DFT results

| Formula | Symmetry | Case | Functional | Result |
|---|---|---|---|---|
| orthorhombic intermetallic Fe3Pt13 | Amm2, #38 | Vac_Pt^0 (site 4 of 7), 32-atom cell | PBEsol | average nearest-neighbor outward relaxation at the defect site -0.038 Å; displacement d_max of the most displaced host atom 0.057 Å |
| orthorhombic BaSrGa4Te8 (barium strontium gallium telluride) | C222, #21 | - | GLLB-SC | conduction-band effective mass 0.26 mₑ |
| orthorhombic ZrTa2N4 (zirconium tantalum nitride) | Cmcm, #63 | - | PBEsol | density of states within about 0.4 eV of the Fermi energy 0.375 states/eV per atom |
| α-V2O5 (100) | Pmmn, #59 | 5.3 Å film | r2SCAN | ionization energy 8.7 eV |